LaYO3 (R-3), R-3 order with 50% unlike pairs | HSE06 (remark: doubtful: a label or description may not fit the structure that was computed) | energy relative to the R-3 order with 61% unlike pairs 30.06 meV/atom